Ba2RuO5(OH) in Cm | r2SCAN meta-GGA | absolute value of the nuclear quadrupole coupling constant of ruthenium 125 MHz | highest ν_NQR(Ru) 34.3 MHz | Vzz(H) 4.19 ×10²¹ V/m² | quadrupole asymmetry parameter for hydrogen 0.02 | absolute value of the nuclear quadrupole coupling constant of hydrogen 0.290 MHz | highest ν_NQR(H) 0.218 MHz
intermetallic TiAl in Pmma | r2SCAN meta-GGA | absolute value of the nuclear quadrupole coupling constant of aluminum 4.66 MHz | highest ν_NQR(Al) 1.32 MHz
intermetallic MnNi5Zn2 in I4/mmm | r2SCAN meta-GGA | absolute value of the nuclear quadrupole coupling constant of zinc 3.87 MHz | highest ν_NQR(Zn) 1.16 MHz
C18H11ClN3O4Re in P-1 | r²SCAN+rVV10 | absolute value of the nuclear quadrupole coupling constant of chlorine 21.7 MHz | highest ν_NQR(Cl) 11.1 MHz